formula; symmetry; system; theory; remark; result
GaN; P6_3mc, no. 186; wurtzite phase, strained uniaxially along the (11-20) normal, zero transverse strain; DFT (r2SCAN); -; minimum phonon frequency over q-points commensurate with a small supercell at a tensile strain of 21% (excluding acoustic modes at Γ, imaginary given as negative) 2.30 THz
Ir; Fm-3m, no. 225; under uniaxial tension along [211], all other stress components relaxed; DFT (r2SCAN); -; minimum phonon frequency over q-points commensurate with a small supercell at a tensile strain of 5% (excluding acoustic modes at Γ, imaginary given as negative) 1.90 THz
MoSi2; I4/mmm, no. 139; C11b phase, tensile loading in the [100] direction at a fixed hydrostatic pressure of −2 GPa, remaining stresses relaxed, stress and strain measured from the hydrostatically loaded crystal; DFT (r2SCAN); past the first instability in r2SCAN; minimum phonon frequency over q-points commensurate with a small supercell at a tensile strain of 15% (excluding acoustic modes at Γ, imaginary given as negative) -1.08 THz
Rh; Fm-3m; in biaxial tension in (110), equal strains in the plane, free along its normal; DFT (r2SCAN); run without spin, though a magnetic state lies lower at the highest stress; min. phonon freq. (8% biaxial strain, small-supercell q-points, excl. Γ acoustic modes, imaginary if < 0) 0.96 THz
Al; Fm-3m; under a constant hydrostatic pressure of 8 GPa, in tension along [100], other stresses relaxed, stress and strain counted from the hydrostatic state; DFT (r2SCAN); past the first instability in r2SCAN; "minimum phonon frequency over q-points commensurate with a small supercell at a tensile strain of 17.5% (excluding acoustic modes at Γ, imaginary given as negative) -0.70 THz; minimum phonon frequency over q-points commensurate with a small supercell at a tensile strain of 20% (excluding acoustic modes at Γ, imaginary given as negative) -1.94 THz; minimum phonon frequency over q-points commensurate with a small supercell at a tensile strain of 30% (excluding acoustic modes at Γ, imaginary given as negative) -3.73 THz"
RuAl; Pm-3m, no. 221; pulled along [111] under a steady isostatic pressure of 8 GPa, otherwise free to deform, stress and strain zeroed after pressurization; DFT (r2SCAN); "run without spin, though a magnetic state lies lower at the highest stress; past the first instability in r2SCAN"; minimum phonon frequency over q-points commensurate with a small supercell at a tensile strain of 15% (excluding acoustic modes at Γ, imaginary given as negative) -1.68 THz
TiSi2; Fddd, no. 70; C54 cell with b < a < c, [011] tension with full relaxation of lateral and shear stresses; DFT (r2SCAN); past the first instability in r2SCAN; "minimum phonon frequency over q-points commensurate with a small supercell at a tensile strain of 12.5% (excluding acoustic modes at Γ, imaginary given as negative) 1.92 THz; minimum phonon frequency over q-points commensurate with a small supercell at a tensile strain of 15% (excluding acoustic modes at Γ, imaginary given as negative) -1.77 THz"
MgO; Fm-3m, no. 225; pure shear stress on the (111) plane in the [1-10] direction; DFT (r2SCAN); -; lowest phonon frequency at 14% shear strain (small-supercell wavevectors, translational modes excluded, negative if imaginary) 3.45 THz